Computed values

Calculations on rhombohedral ordered Ge0.25Si0.75 [R3m] with PBE0 yield a theoretical width of the largest electronic gap close to EF of 1.915 eV and a theoretical HOMO-LUMO energy gap ΔEHL of 1.915 eV.
Calculations on a neutral missing arsenic atom (V_As) (site 4 of 5) in monoclinic Ga5Al2P2As5 [Cm] (cell size N_atoms = 42) with PBE yield an average nearest-neighbor outward relaxation at the defect site of -0.242 Å and a maximum host-atom displacement Δr_max of 0.375 Å.
With LDA, we obtain for a (010)-oriented surface of monoclinic ordered Sc0.75Al0.25N [C2/m] (d_slab = 6.2 Å) a CBM depth below vacuum of 2.90 eV.
With PBE, we obtain for a neutral native antimony interstitial (Sb_i) in trigonal gallium antimonide [P3m1] (supercell of 36 atoms, under gallium-rich conditions) (remark: doubtful) a formation energy of 2.62 eV.
With rev-vdW-DF2, we obtain for MnNiCl2I2 [Cm] a lattice parameter a of 12.59 Å, a lattice constant b of 3.804 Å, a c lattice constant of 6.552 Å, a ρ of 4.716 g cm⁻³, a mean NN distance of 2.561 Å and an angle between the a and c axes of the conventional cell of 100.4 degrees.
Calculations on neutral antisite silicon on the tantalum sublattice (Si_Ta) in orthorhombic Ta2NbSi6 [C222] (36-atom cell, chemical potentials of the pure elements) with r²SCAN yield a formation energy of 4.82 eV.
Calculations on monoclinic ordered Al0.375Ga0.625As [Cm] with r²SCAN yield a ρ of 4.684 g cm⁻³, a mean NN distance of 2.454 Å, a lattice parameter a of 13.30 Å, a lattice constant b of 4.014 Å, a c lattice constant of 13.88 Å and an angle between the a and c axes of the conventional cell of 100.1 degrees.
Calculations on hexagonal ordered NiP0.5As0.5 [P-6m2] with PBEsol yield a lattice parameter a of 3.495 Å, a c lattice constant of 4.907 Å, a ρ of 7.145 g cm⁻³, a mean NN distance of 2.351 Å and a min. internuclear distance of 2.340 Å.
With PBE, we obtain for a two-dimensional crystal of rhombohedral YBiTe3 [R3m] (1-layer-thick film) (remark: doubtful) a valence band maximum below the vacuum level of 6.00 eV.
With PBE+D4, we obtain for a (100)-oriented surface of tetragonal ordered Cd0.6Hg0.4Te [I-4m2] (d_slab = 4.6 Å) a valence band maximum below the vacuum level of 5.17 eV.
Calculations on a neutral missing tungsten atom (V_W) in trigonal TaNbWP3 [P3m1] (24-atom cell, chemical potentials of the pure elements) with PET-OMAD-S (machine-learned potential) yield a formation energy of 2.13 eV.
Calculations on ferruccite (sodium tetrafluoroborate) with HSE06@PBE yield a theoretical band-gap energy of 10.58 eV.